DFT results

Task: estimate the HSE06+D3(BJ) result for Ga substituting for Sn (site 2 of 3) in VSn3S6Se2 (P2/m) (1 in 6) (remark: doubtful: it includes the strain energy of another functional's geometry).
Answer: ΔE$_{sub}$ 0.46 eV

Q: What does r2SCAN give for a Ce dopant on a Ti site in rutile (TiO$_2$) (sublattice concentration 1/8)?
A: The ΔE$_{sub}$ is 0.23 eV.

Q: What does PBEsol give for a S dopant on a B site in ThRh$_2$B$_2$C (I4/mmm) (sublattice concentration 1/10)?
A: The ΔE$_{sub}$ is 1.08 eV.

Task: estimate the HSE06 result for a Ge dopant on a Si site in LaAu$_6$Si$_2$ (P4/mmm) (sublattice concentration 1/8).
Answer: ΔE$_{sub}$ 0.21 eV

Task: estimate the r2SCAN+rVV10 result for an O dopant on a N site (next to 4 In) in In$_4$GaAlN$_6$ (R3) (sublattice concentration 1/12).
Answer: ΔE$_{sub}$ -2.09 eV

Q: What does GAM give for a Zn dopant on a Ga site (site 4 of 4) in Ga$_4$Al$_3$N$_7$ (Cm) (sublattice concentration 1/8) (remark: doubtful: it includes the strain energy of another functional's geometry)?
A: The ΔE$_{sub}$ is 2.64 eV.

Task: estimate the r2SCAN result for an As dopant on a Sn site (9-fold site) in Ca$_2$NiSn$_2$ (C2/m) (sublattice concentration 1/12).
Answer: ΔE$_{sub}$ -1.06 eV

Task: estimate the HSE06 result for an Y dopant on a Zr site (next to 4 Al, 4 Pd and 4 Zr) in Zr$_3$Pd$_2$Al (P4/mmm) (sublattice concentration 1/12) (remark: doubtful: it relaxed to a cell whose proportions differ from the given one's by over 8%).
Answer: ΔE$_{sub}$ -0.17 eV

Task: estimate the PBEsol result for I substituting for Se (site 1 of 8) in a sheet of HfTa2TiSe8 (1 in 32).
Answer: ΔE$_{sub}$ -0.06 eV

Task: estimate the MACE-MPA-0 (machine-learned potential) result for a Bi dopant on a S site (site 1 of 2) in Cu$_2$CdSiS$_3$Te (Cm) (sublattice concentration 1/12).
Answer: ΔE$_{sub}$ 1.85 eV

Q: What does PBEsol give for a Ga dopant on a Tl site (site 1 of 2) in TlInBr$_3$ (R3) (sublattice concentration 1/6)?
A: The ΔE$_{sub}$ is 0.76 eV.

Q: What does r2SCAN+SOC give for a Zn dopant on a Si site in YCuSi (P6$_3$/mmc) (sublattice concentration 1/8) (remark: doubtful: it includes the strain energy of another functional's geometry)?
A: The ΔE$_{sub}$ is 1.44 eV.

Q: What does MS-B86bl give for a Te dopant on a Br site (5-fold site) in CsBeBr$_3$ (C2/m) (sublattice concentration 1/24) (remark: doubtful: it includes the strain energy of another functional's geometry)?
A: The ΔE$_{sub}$ is 2.56 eV.

Task: estimate the r2SCAN result for a Mn dopant on a Mo site in Chevrel-phase Mo$_3$Te$_4$ (sublattice concentration 1/12).
Answer: ΔE$_{sub}$ 0.63 eV

Task: estimate the HSE06 result for an In dopant on a Cd site (site 2 of 5) in ordered Cd$_{0.875}$Zn$_{0.125}$S (Amm2) (sublattice concentration 1/14) (remark: doubtful: it includes the strain energy of another functional's geometry).
Answer: ΔE$_{sub}$ 1.19 eV

Task: estimate the PBEsol result for a Pt dopant on a S site (site 2 of 3) in Cu$_2$C$_3$S$_3$ (P-1) (sublattice concentration 1/12).
Answer: ΔE$_{sub}$ 2.02 eV

Task: estimate the PBEsol result for Pb substituting for Mo (next to 4 Nb and 4 Ta) in TaNb3Mo4 (Pmmm) (1 in 16).
Answer: ΔE$_{sub}$ 1.81 eV

Q: What does r2SCAN+SOC give for a Bi dopant on a Sn site in Pt$_2$Sn$_3$ (R-3c) (sublattice concentration 1/18) (remark: doubtful: it includes the strain energy of another functional's geometry)?
A: The ΔE$_{sub}$ is 0.57 eV.

Q: What does r2SCAN give for a Sb dopant on a Sn site in Y$_5$Ga$_2$Sn (Fmmm) (sublattice concentration 1/4)?
A: The ΔE$_{sub}$ is -0.56 eV.

Q: What does SevenNet-l3i5 (machine-learned potential) give for an As dopant on a Si site in Mn5Si3-type Nb$_5$Si$_3$ (sublattice concentration 1/12)?
A: The ΔE$_{sub}$ is 0.15 eV.

Task: estimate the LDA result for a Mo dopant on a Nb site (site 3 of 4) in ordered Ta$_{0.375}$Nb$_{0.625}$P (Amm2) (sublattice concentration 1/10) (remark: doubtful: it includes the strain energy of another functional's geometry).
Answer: ΔE$_{sub}$ 0.67 eV

Q: What does rVV10 give for a vanadium dopant on a Nb site in Ta$_2$NbMoSe$_8$ (P-6m2) (sublattice concentration 1/4)?
A: The ΔE$_{sub}$ is 0.47 eV.

Q: What does HSE06+D3(BJ) give for a Bi dopant on a Se site in 1T-SnSe$_2$ (sublattice concentration 1/18) (remark: doubtful: it includes the strain energy of another functional's geometry)?
A: The ΔE$_{sub}$ is 2.01 eV.

Task: estimate the HSE06 result for a Sb dopant on a Mo site in Mo$_2$GaC MAX phase (sublattice concentration 1/16) (remark: doubtful: it includes the strain energy of another functional's geometry).
Answer: ΔE$_{sub}$ 4.27 eV